Simulation summary

1. CeAu₂Ga₂ intermetallic in I4/mmm: WC near-Fermi-level density of states (DOS, window half-width ≈ 0.2 eV) 1.573 states/eV per atom, spin polarisation in the vicinity of the Fermi level 60.31 %, largest single-site spin moment (m_max) 0.736 Bohr magnetons
2. Mg₂CdY₃Cu₃ intermetallic in Amm2, ε_biax = -0.75% in the (001) plane: HSE06 near-Fermi-level density of states (DOS, window half-width ≈ 0.2 eV) 0.634 states/eV per atom, energy relative to the unstrained structure 0.820 meV per atom, mean biaxial stress (tension positive) -0.768 GPa
3. 1T-hafnium ditelluride in P3̄m1, ε_biax = -2.4% in the (0001) plane: r2SCAN+D3(BJ) near-Fermi-level density of states (DOS, window half-width ≈ 0.2 eV) 0.236 states/eV per atom, mean Fermi speed 4.764 10⁵ m/s, energy relative to the unstrained structure 11.22 meV per atom, mean biaxial stress (tension positive) -2.472 GPa
4. V₅Fe intermetallic in Cmmm: OFR2 near-Fermi-level density of states (DOS, window half-width ≈ 0.2 eV) 1.029 states/eV per atom
5. MnFe₄Co₂Pt intermetallic in I4/mmm: r2SCAN near-Fermi-level density of states (DOS, window half-width ≈ 0.2 eV) 0.483 states/eV per atom, spin polarisation in the vicinity of the Fermi level -39.00 %, arithmetic mean of the Voigt and Reuss shear moduli 83.42 GPa, Hill-averaged Young's modulus 215.1 GPa, single-crystal elastic constant C11 246.2 GPa, single-crystal elastic constant C12 137.4 GPa
6. gadolinium scandium zinc nitride GdSc₂ZnN in P4/mmm: PBEsol near-Fermi-level density of states (DOS, window half-width ≈ 0.2 eV) 0.790 states/eV per atom, spin polarisation in the vicinity of the Fermi level -24.23 %, largest single-site spin moment (m_max) 6.944 Bohr magnetons
7. LuMnAl intermetallic in Imma: PBEsol near-Fermi-level density of states (DOS, window half-width ≈ 0.2 eV) 0.939 states/eV per atom, largest single-site spin moment (m_max) 2.310 Bohr magnetons
8. ScMnIr₄ intermetallic in F4̄3m: r2SCAN (remark: not the ground state) near-Fermi-level density of states (DOS, window half-width ≈ 0.2 eV) 0.838 states/eV per atom, spin polarisation in the vicinity of the Fermi level -16.30 %, largest single-site spin moment (m_max) 4.274 Bohr magnetons
9. TaPt₂Se₃Te₃ in P3m1: rev-vdW-DF2 near-Fermi-level density of states (DOS, window half-width ≈ 0.2 eV) 0.467 states/eV per atom
10. RuCu3Al3 in R3m, +2% uniaxial strain along [11-20]: AM05 near-Fermi-level density of states (DOS, window half-width ≈ 0.2 eV) 0.534 states/eV per atom
11. BaMgAg₂Au₃ intermetallic in C2: LDA near-Fermi-level density of states (DOS, window half-width ≈ 0.2 eV) 0.343 states/eV per atom
12. Hf3In2 in R-3m: r2SCAN-L near-Fermi-level density of states (DOS, window half-width ≈ 0.2 eV) 0.939 states/eV per atom